Calculated properties

## Mg2SnPbS2Se2 (Cm), uniaxial strain ε = -1% along [001]
PET-OMAD-S (machine-learned potential) results
total energy per atom referenced to zero strain: 0.425 meV per atom
axial stress under uniaxial loading (tensile positive): -0.563 GPa

## SnBi2Se2Te2 (R3m), (0001) biaxial strain, ε = -1.6%
optB86b-vdW results
total energy per atom referenced to zero strain: 3.476 meV per atom
mean biaxial stress (tension positive): -1.105 GPa

## wurtzite SiC, (11-20) biaxial strain, ε = +0.75%
DFT-r2SCAN results
total energy per atom referenced to zero strain: 2.037 meV per atom
mean biaxial stress (tension positive): 4.267 GPa

## wurtzite BeSe, +3% shear, axes [1-100] and [11-20]
PET-OMat-S (machine-learned potential) results
total energy per atom referenced to zero strain: 2.656 meV per atom
shear stress: 1.628 GPa